First-principles data

DD-r²SCAN run on beta-silicon nitride, Ag_i defect, M_tot = 1 μ_B at q = -2, M_tot = 0 μ_B at q = -3 (remark: one charge is never the lowest (negative U)) finished: offset ΔQ of the potential energy curve minima for charge states -2 and -3 = 1.21 amu^½ Å, maximum atomic displacement between charge states -2 and -3 = 0.11 angstrom
DFT (r2SCAN) run on amorphous InGaZnO4, O atom (bonded to 2 In and 1 Ga; 3.49 Å from the defect) at an O vacancy (charge +2; the missing O was bonded to 2 In and 2 Zn; nearest metals Zn at 2.1 Å, In at 2.3 Å, In at 2.4 Å, Zn at 2.6 Å and Ga at 3.2 Å) (remark: such values missed their lab check; a learned potential made the glass) finished: ¹⁷O QCC (C_Q) = 5.66 MHz, asymmetry parameter of the nuclear quadrupole interaction = 0.27
r²SCAN + Boltzmann transport with a constant relaxation time run on hcp zirconium, crystal structure from r2SCAN (remark: this method missed its lab check on Hall coefficients for a constant mean free path) finished: initial slope dρ_H/dB of the ordinary Hall resistivity for B ∥ a at 295 K (negative if electron-like) = -1.72 ×10⁻¹⁰ m³/C, RH (ordinary, B → 0, B ∥ c, T = 295 K, negative if electron-like) = 2.89 ×10⁻¹⁰ m³/C, ordinary Hall coefficient R0 in the weak-field limit at 295 K, averaged over directions (negative for electron-like carriers) = -0.181 ×10⁻¹⁰ m³/C
r²SCAN+rVV10 run on EtOH adsorbed on TiN(111), with a full layer of O in the places of the next N, and H on one O in three, coverage 1.08 per nm², intact (remark: an idealized termination) finished: E_def(surface) = 0.11 eV, deformation energy of the adsorbate = 0.04 eV, adsorbate-slab interaction energy, excluding deformation energies = -0.94 eV, non-local dispersion part of the adsorption energy = -0.24 eV
DFT (r2SCAN) run on α-quartz silica (space group P3221), H_i defect, defect charge of +1 (remark: such values missed their lab check) finished: initial-state O 1s core-level shift ΔEB with respect to the perfect crystal for the atom at 1.0 Å from the defect centre = 3.71 eV, initial-state O 1s core-level shift ΔEB with respect to the perfect crystal for the atom at 1.9 Å from the defect centre = 1.36 eV, initial-state O 1s core-level shift ΔEB with respect to the perfect crystal for the atom at 2.5 Å from the defect centre = 1.27 eV, initial-state O 1s core-level shift ΔEB with respect to the perfect crystal for the atom at 2.6 Å from the defect centre = 1.31 eV, initial-state O 1s core-level shift ΔEB with respect to the perfect crystal for the atom at 2.7 Å from the defect centre = 0.88 eV, initial-state O 1s core-level shift ΔEB with respect to the perfect crystal for the atom at 2.9 Å from the defect centre = 0.85 eV
rev-vdW-DF2//r²SCAN+rVV10 run on initially bare wurtzite ZnO(10-10), after replacing 0.7 O per nm² by 2 Cl each, reaction O(surface) + 2 HCl(g) → 2 Cl(surface) + H2O(g), 1.34 nm² cell (remark: not checked against measurements) finished: mean reaction energy between zero coverage and this coverage = -2.25 eV
B2GP-PLYP-D3(BJ)//ωB97X-D3(BJ) run on gas-phase ion-pair formation e⁻ + Al(MeCp) → Al⁺ + MeCp⁻ + e⁻ (remark: not checked against measurements) finished: thermodynamic threshold energy at 0 K = 8.15 eV
DD-PBE0 on HSE06 geometries run on beta-Ga2O3 (space group C2/m), interstitial O, charge +1, spin 1/2, about C1 symmetry, nucleus: O with 3 Ga at 1.84 to 1.96 Å, 2.44 Å from the atom with the most spin finished: isotropic ¹⁷O HFCC = -2.59 MHz, anisotropic ¹⁷O hyperfine coupling constant b (A∥ = a + 2b) = -2.38 MHz, ¹⁷O nuclear quadrupole coupling e²Qq/h = 5.15 MHz, N↑ − N↓ in the atom's Voronoi cell = 0.011 electrons
DFT (r2SCAN) run on C at the Σ9 (221)[1-10] symmetric tilt grain boundary in fcc Cu, one solute atom per 0.77 nm² (remark: only its sign was checked against measurements) finished: change in ideal work of separation per segregant atom, Rice-Wang thermodynamic model, segregant at its most favourable site on either fracture surface (negative if embrittling) = 0.23 eV, ΔW_sep per unit area with the solute on its preferred fracture surface, at the most stable site = 0.05 J m-2
HSE06 (partly with r²SCAN force constants) + T-matrix and Boltzmann transport run on m-hafnium oxide, Ni_i defect, defects of charge +2 at 1×10²⁰ cm⁻³, no scattering by free electrons or holes, mean over crystal directions (remark: the same calculation in r2SCAN missed its lab check on dopants that give free carriers; the defect's scattering is probably a little low; the host's anharmonic force constants fit less well than usual) finished: lattice thermal conductivity at 300 K with defect scattering from force-constant changes only (defect mass neglected) = 11.4 W/(m K)
rev-vdW-DF2 run on MoF6 + Si → MoF5 + SiF reaction with all species adsorbed on Mo(110) (remark: this method missed its lab check; an adsorbed state has a lower form, perhaps behind a barrier; only an estimate, as no saddle converged; further bonds break past the saddle) finished: activation energy Ea (reference: reactants adsorbed separately) = 0.62 eV
ωB97M-V//ωB97X-D3(BJ) run on dissociation of SiClBr2I into SiClBrI and Br in the gas phase (remark: not checked against measurements) finished: bond cleavage energy at 0 K = 3.74 eV
r²SCAN on r²SCAN+rVV10 geometries run on adsorbate-free Rh (111) facet, C atom (bonded to 3 C and Ru; C-C 1.43 to 1.49 Å, C-Ru 2.21 Å) of intact adsorbed Ru(EtCp)2, adsorbed at an areal density of 1.01/nm² (remark: partly dissociated, with a bond stretched by over 18%) finished: Bader atomic charge q(C) in the electronic ground state = -0.08 e, Bader atomic charge q(C) in the core-hole final state, hole charge counted = -1.19 e, increase in the adsorbate's Bader electron population with the core hole (an overestimate of the charge transfer) = 0.82
r²SCAN+rVV10//rev-vdW-DF2 run on reaction RuF* → Ru* + F* on Ru(0001) precovered with 9.8 NH per nm², surface cell area 1.02 nm² (remark: the same calculation in rev-vdW-DF2 missed its lab check on clean surfaces' barriers; the layer rearranges into a higher form than its reference, and a lower one may exist; the barrier may be too high, as the path starts above the reactants' lowest state) finished: reverse activation energy relative to the separately adsorbed products = 0.70 eV
r²SCAN+rVV10 run on TiO2 (anatase, 8 f.u.) with Bi on 1 of the Ti sites and 1 H in interstitial positions, most stable of the configurations tested, unstressed, P1 space group (remark: not checked against measurements) finished: average Ti bond length = 1.940 angstrom, effective co-ordination number of titanium = 5.7, average Bi bond length = 2.300 angstrom, effective co-ordination number of bismuth = 5.7, average H bond length = 0.976 angstrom, effective co-ordination number of hydrogen = 1
PBE0-D3(BJ) run on the gas-phase reaction V(OEt)4 → V(OEt)3 + OEt finished: V-O internuclear distance to the outgoing ligand in the undissociated reactant = 1.786 angstrom, Σ(Wiberg-Mayer bond orders) to the leaving ligand = 0.90, compliance-based force constant of the bond that breaks = 366 N/m, net charge on the dissociating ligand in the undissociated reactant from Bader analysis = -0.55 e, electronic dissociation energy to unrelaxed fragments = 401 kJ mol⁻¹
r²SCAN+rVV10 + harmonic transition-state theory on rescaled rev-vdW-DF2 geometries and vibrations run on inward diffusion of O at the Al/Ni-terminated NiAl(110) surface, the most weakly bound atom of an adsorbed layer of 10.0 O atoms/nm² (7 per cell), with the others left on the surface, from its most stable site on the surface to that up to 2.15 Å deep (remark: not checked against measurements; the saddle leads to a state with another adatom moved) finished: common logarithm of the first-order rate constant (s⁻¹) at 200 °C = -7.3, common logarithm of the first-order rate constant (s⁻¹) at 300 °C = -3.8, common logarithm of the first-order rate constant (s⁻¹) at 400 °C = -1.3
r²SCAN+rVV10//rev-vdW-DF2 run on the reaction CH3NH* → CH3N* + H* on W(110) (remark: not checked against measurements) finished: ΔE of reaction with adsorbates at infinite separation = -1.27 eV
RPBE on r²SCAN+rVV10 geometries run on tetragonal PbTiO3(001) film (space group P4mm) between two short-circuited RuO2-terminated SrRuO3(001) electrodes, monodomain ferroelectric of 25 cation planes with PbO terminations, cubic-perovskite-type SrRuO3 epitaxially strained to it, atomically sharp interfaces (remark: not checked against measurements; carriers spilled into the film in r2SCAN+rVV10, so barriers and fields reflect a pinned band edge, not the interface) finished: Ez in the film (+z along the out-of-plane polarization) = -2.5 MV/cm
DFT (LDA) run on charge-compensated Lu-doped tetragonal HfO2 (P42/nmc) with Lu on 12.5% of cation sites and vacancies on 3.12% of O sites, no applied stress, one SQS realization with cell contents Hf28Lu4O62 (remark: not checked against measurements) finished: one third of the trace of the optical dielectric tensor = 5.10
PBE0-D3(BJ)//ωB97X-D3(BJ) run on the gas-phase dissociative electron attachment e⁻ + ZnFBr → ZnF⁻ + Br (remark: not checked against measurements) finished: thermodynamic threshold energy at 0 K = 1.93 eV
RPBE//rev-vdW-DF2 run on CH3NHCH2CH2 on Ni(111) (remark: the same calculation in rev-vdW-DF2 missed its lab check) finished: E_f [CH4(g)/NH3(g)/H2(g) reference] = 3.49 eV
DFT (r2SCAN) run on cubic Si (silicon) (space group Fd-3m), shear plane (001), shear direction [110], remaining stresses zero finished: separation of the neighboring silicon atoms pulled apart most when sheared to 0% strain = 2.356 angstrom, separation of the neighboring silicon atoms pulled apart most when sheared to 1.4% strain = 2.363 angstrom, separation of the neighboring silicon atoms pulled apart most when sheared to 3.5% strain = 2.375 angstrom, separation of the neighboring silicon atoms pulled apart most when sheared to 7% strain = 2.397 angstrom, separation of the neighboring silicon atoms pulled apart most when sheared to 10.5% strain = 2.419 angstrom, separation of the neighboring silicon atoms pulled apart most when sheared to 14% strain = 2.442 angstrom
PBE0-D3(BJ) run on gaseous Hf(allyl)(NMe2)3 finished: shortest Hf-C bond length (center to ligand) = 2.325 angstrom, maximum Hf-C distance between the central atom and its ligands = 2.699 angstrom, shortest Hf-N bond length (center to ligand) = 2.019 angstrom, maximum Hf-N distance between the central atom and its ligands = 2.038 angstrom, IAO charge on the central Hf = 1.34 e, net Bader charge on the Hf center = 2.38 e